Simulation summary

Formula  Symmetry  System  Functional  Remark  Formation enthalpy [eV]
Sr₂ZnAsBi  Cmc2₁, no. 36  V_Sr⁰ center (10-fold site), 30-atom supercell, elemental reference states  DFT-PBEsol  doubtful  3.65
Ga₆AlN₇  Cm, no. 8  V_N⁰ center (site 1 of 7), 28-atom supercell, elemental reference states  r2SCAN+D3(BJ)-ATM  -  4.26